1. XeF$_2$ (110) (I4/mmm) on an YAlO$_3$ (001) (Pnma) substrate: r2SCAN+rVV10 with HSE06 band edges valence band step from YAlO$_3$ to XeF$_2$ -0.81 eV, conduction band step from YAlO$_3$ to XeF$_2$ -4.28 eV
2. β-Al0.25In0.5Ga1.25O3/β-In0.5Ga1.5O3 on β-Al0.25In0.5Ga1.25O3(010): a dielectric-dependent hybrid + spin-orbit coupling conduction band step from β-Al$_{0.25}$In$_{0.5}$Ga$_{1.25}$O$_3$ to β-In$_{0.5}$Ga$_{1.5}$O$_3$ -0.193 eV, computed band gap E$_g$ of β-Al$_{0.25}$In$_{0.5}$Ga$_{1.25}$O$_3$ 4.544 eV, computed band gap E$_g$ of β-In$_{0.5}$Ga$_{1.5}$O$_3$ 4.416 eV
3. TiN (100) (Fm$\bar{3}$m)/BaTiO$_3$ (100) (Amm2) contact: r2SCAN+rVV10 with HSE06 band edges (remark: this method failed a lab check: a barrier's change between two metals on one substrate) electron barrier height 0.17 eV, hole barrier height 3.35 eV
4. In (110) (I4/mmm)/Li$_3$PO$_4$ (100) (Pnma): r2SCAN+rVV10 (remark: this method failed a lab check: work of separation) work of separation per unit area 0.38 J m⁻²
5. In0.4375Al0.5625P/In0.25Ga0.75As0.6875P0.3125 on GaAs(110): HSE06 + spin-orbit coupling conduction band step from In$_{0.4375}$Al$_{0.5625}$P to In$_{0.25}$Ga$_{0.75}$As$_{0.6875}$P$_{0.3125}$ -0.155 eV, valence band step from In$_{0.25}$Ga$_{0.75}$As$_{0.6875}$P$_{0.3125}$ to In$_{0.4375}$Al$_{0.5625}$P -0.719 eV, computed band gap E$_g$ of In$_{0.4375}$Al$_{0.5625}$P 2.196 eV, computed band gap E$_g$ of In$_{0.25}$Ga$_{0.75}$As$_{0.6875}$P$_{0.3125}$ 1.323 eV
6. Be$_5$Au/4H-SiC (000$\bar{1}$) stack: r2SCAN with HSE06 band edges (remark: this method failed its lab check) electron barrier height 1.81 eV, hole barrier height 1.32 eV
7. AuGa$_2$/InAs (001) stack: r2SCAN with HSE06 band edges (remark: this method failed a lab check: a barrier's change between two contacts on one III–V crystal; this method failed a lab check: a barrier's change between two nitrides or other such compounds on Si or Ge) electron barrier height -0.30 eV, hole barrier height 0.55 eV
8. crystalline VN on amorphous HfO2 with 4.5 O/nm² between them: r²SCAN (remark: a learned potential made the glass; this method failed its lab check) Φ$_m$,eff 5.294 eV